Computed values

Within GAM, a (101) film of Sc5Cu4Al (about 13 Å thick ({510} on the underlying cubic axes), with Ag for the outermost Cu) is found to have a calculated band gap of 0.00 eV.
Within r2SCAN meta-GGA, the (110) surface plane of tetragonal In4 Pd1 Y5 (P4/mmm) (thickness t = 9.9 Å) is found to have a mean distance to the nearest neighbour of 3.111 Å, a distance between the film's outermost nuclei of 7.871 Å and a shortest distance between two atoms of 2.785 Å.
Within HSE06 hybrid DFT, the (010) surface plane of orthorhombic Co6 Hf1 Zn5 (Cmmm) (thickness t = 12.2 Å) (remark: doubtful: the cells may be in different spin or electronic states, so their differences needn't come from the stated change) is found to have a work function of 4.58 eV.
The (10-10) surface plane of hexagonal Ga3 Rh1 Sc3 Si2 (P-62m) (thickness t = 22.6 Å) was studied in PET-OMat-S (machine-learned potential), where its surface energy equals 1.25 J/m².
Sb substituting for Se in a sheet of Sn2S3Se (1 in 6) was studied in PET-OMat-S (machine-learned potential), where its substitution energy equals 1.63 eV.
A neutral Rh-on-Ga antisite in Mg3RhPd2Ga3 (P-62m) (27-atom cell, from the pure elements) was studied in PET-OMAD-S (machine-learned potential) (remark: doubtful: it relaxed to a cell whose proportions differ from the given one's by over 8%), where its defect formation energy equals 0.93 eV.
Within HISS, the (110) surface plane of cubic Ag1 Au1 Pd1 Sn1 (F-43m) (thickness t = 13.8 Å) is found to have a calculated band gap of 0.00 eV.
The (110) surface of Ba2SrMg (P4/mmm) (18.3 Å film) was studied in DFT-LDA (remark: doubtful), where its density of states within about 0.2 eV of the Fermi level equals 1.384 states/eV per atom.